DFT results

Formula; Space group; Case; Theory; Result
Cu2BaLiSb2; P-3m1; -; r2SCAN; ΔH_f -0.6 eV per atom
NaLi2Br3; Cmc21; -; r2SCAN; electronic contribution to the dielectric constant from r2SCAN 2.51
SrRaSi; Pnma; gap: own, wavelength: 589, thickness: 500; r2SCAN; birefringence Δn at 589 nm 0.367
PdSrGe2; Cmcm; -; phonons alone in r2SCAN, at 300 K; electron MFP at 300 K from r²SCAN 4.6 nm
NiCaSi3; P4mm; -; r2SCAN; ΔH_f -0.3 eV per atom
BiGa3Zn2Ba4Na; P-6m2; -; r2SCAN; "mass density 5.62 g/cm^3; E_coh per atom 2.61 eV per atom; N(E_F) 0.206 per eV per atom"
zircon (ZrSiO4); -; temperature: 300, grain: 20; r2SCAN; "four-phonon scattering rate of heat-carrying phonons normalized to their total rate at 300 K (Boltzmann equation, r2SCAN functional) 4 %; phonon mean free path at 50% cumulative lattice thermal conductivity at 300 K (BTE, r2SCAN) 54.5 nm"
Hg2LaI3; Cmcm; -; r2SCAN+rVV10; average volume per atom 37 Å³ per atom